## clean GaAs(111)B-(2×2) surface, neutral Mg atom on Ga's site, surface supercell of 1.66 nm²
HSE06-D3(BJ)//r2SCAN+rVV10 results
remark: r2SCAN+rVV10 missed its lab check; may include the trapping of the dopant's carrier
ΔE_seg from layer 6 to layer 2, negative when the atom prefers layer 2: -0.24 eV
segregation energy from the sixth to the fourth atomic layer, negative if favourable: -0.09 eV

## cubic BN (F-43m) with C on 1.56% of the B sites (1.3×10²¹ cm⁻³), periodic array of neutral dopants, at the undoped r2SCAN lattice, site symmetry 3m, no spin-orbit coupling
LAK on r2SCAN geometries results
remark: not checked against measurements
mean energy of the minority-spin C p level in the conduction band (above the valence band edge): 5.62 eV
bottom of the minority-spin C p level in the conduction band (above the valence band edge): 5.47 eV
top of the minority-spin C p level in the conduction band (above the valence band edge): 5.76 eV
filling of the minority-spin C p level in the conduction band: 0.0 %
share on C of the minority-spin C p level in the conduction band: 38 %

## h-boron nitride, nitrogen-aluminum pair (N_B–Al_B), at the measured lattice, charge +1, spin 1/2, about C1 symmetry, nucleus: N with 3 N at 1.34 to 1.40 Å, part of the defect and with the most spin
DFT-HSE06 results
p-projected spin magnetization within the atom's PAW sphere: 0.366 electrons

## CuAl2 (space group I4/mcm), free-standing 1.12 nm thick (101) film, 18 atomic layers, both faces Al-terminated and cut 0.34 Å above the next Cu layer, with 4.3 O atoms/nm² adsorbed in an ordered layer on the top face
RPBE on rescaled r2SCAN geometries results
N(EF) per atom of the conductor: 0.359 states/(eV atom)

## polar orthorhombic hafnium oxide (space group Pca21, orthorhombic), lanthanum-fluorine pair (La_Hf–F_O), charge -1, spin 1/2, on the O site with 3 Hf at a mean 2.10 Å, about C1 symmetry, nucleus: Hf with 7 O at 2.06 to 2.22 Å, 3.36 Å from the atom with the most spin
DFT-HSE06 results
remark: hardly checked against measurements for such a metal; this charge is never the stable one; the electron may be partly the host's own; the orbital term is left out, and may be large; the isotropic part lacks core polarization
isotropic hyperfine coupling constant of ¹⁷⁷Hf: 29.2 MHz
dipolar ¹⁷⁷Hf hyperfine coupling constant T (A∥ = a_iso + 2T): -0.89 MHz

## amorphous In-Ga-Zn oxide (In:Ga:Zn = 3:2:1), O atom (of a hydroxyl; neighbours Zn at 1.93 Å (which has 4 O), Zn at 1.94 Å (4 O); H at 0.983 Å; 0.98 Å from the defect) at interstitial H (charge +1; as a hydroxyl; nearest metals Zn at 2.4 Å, Ga at 2.5 Å, Zn at 2.5 Å, In at 2.9 Å and In at 3.1 Å)
DFT-r2SCAN results
remark: such values missed their lab check; a learned potential made the glass
¹⁷O C_Q: 6.69 MHz
asymmetry ηQ of the quadrupole coupling tensor: 0.47

## amorphous mixed oxide of indium, gallium and zinc in the atomic proportions 2:3:1, Ga atom (neighbours O at 1.80, 1.81, 1.82 and 1.91 Å; nearest metal Ga at 2.81 Å; 2.28 Å from the defect) at an O vacancy (charge +2; the missing O was bonded to 1 In and 2 Ga; nearest metals Ga at 2.3 Å, Ga at 2.4 Å, In at 2.6 Å, Zn at 2.8 Å and Ga at 3.1 Å)
r2SCAN ΔSCF results
remark: not checked against measurements; a learned potential made the glass; includes a lasting rearrangement of the glass; without the cell's charged background, about 0.2 eV higher per unit of positive charge
core-electron binding energy shift ΔCEBE of Ga 2p from the Ga mean in the defect-free film: 0.00 eV

## clean Mo(110) surface, Si atom (bonded to 2 H and 2 N, and to 4 Mo of the surface) of intact adsorbed SiH2(NHtBu)2, 0.65 nm⁻² coverage
RPBE ΔSCF on r2SCAN+rVV10 geometries results
remark: its lab check passed, but had no case like this; at best metastable, as a reacted form is lower
Si 2p3/2 core-level binding energy relative to EF (calibrated against one experimental peak): 100.80 eV

## near-interface Ga_Al in an a-Al2O3/a-InGa3Zn2O8 stack, distance to interface 1 = 5.1 Å, in a-Al2O3, O coordination number 6
DFT-HSE06 results
remark: one site in one model
net spin moment of the cell at charge 0: 0.00 μB
closest-neighbor bond length of the Ga atom, to O, charge state 0: 1.840 Å
atomic charge of Ga in the intrinsic atomic orbital basis, charge state 0: 1.15 e

## diamond cubic silicon, antimony-gold pair (Sb_Si–Au_Si), net charge 0, S = 1 spin state, roughly trigonal (C_3v)
r2SCAN on HSE06 geometries results
remark: the ground state is unsure
N↑ − N↓ summed over all Au atoms: 0.34 electrons
N↑ − N↓ summed over all Sb atoms: 0.01 electrons
N↑ − N↓ summed over all Si atoms: 1.65 electrons

## vitreous MgSiO3, one triplet O2 molecule, at the minimum-energy site of one simulation cell, centre 2.6 Å from the closest atom of the guest-free glass, closest contact O···Mg = 2.31 Å
rev-vdW-DF2 on r2SCAN+rVV10 geometries results
remark: not checked against measurements; a learned potential made the glass; bonds of the glass change; the search can miss sites where the gas takes an electron or reacts
incorporation energy relative to the isolated gas species (negative if bound): 0.24 eV

## rutile titanium dioxide, vacancy-magnesium pair (V_O–Mg_Ti), charge +1, spin 1/2, about C1 symmetry, nucleus: O with 3 Ti at 1.92 to 2.10 Å, 2.59 Å from the atom with the most spin
DD-PBE0 on HSE06 geometries results
remark: this charge is never the stable one; the sign means little, as η is near 1
CQ(¹⁷O): -1.71 MHz